At the HSE06, intrinsic part, bands filled at 300 K level, cubic platinum dibismuthide shows a spin Hall conductivity (HSE06) of 616 ħ/e S/cm and a HSE06 spin Hall conductivity with spin polarization parallel to the spin current of 91 ħ/e S/cm.

According to r2SCAN, La$_{3}$SnTe$_{2}$ [C2/c] has a calculated band gap E$_{g}$ of 0.00 eV.

At the r2SCAN+rVV10, from the optical spectrum level, La4As3S [Cmmm] shows a plasma frequency ω$_{p}$ of the free electrons of 3.33 eV.

Experiment gives CuAlSnS4 (α, cubic) a density of 4.08 g/cm³ (direct density measurement). At the r2SCAN level, CuAlSnS$_{4}$ [Imma] shows a density ρ of 4.22 g/cm^3, a decomposition energy ΔE$_{d}$ (compound minus competing phases) of -4 meV per atom and an E$_{coh}$ of 3.99 eV per atom.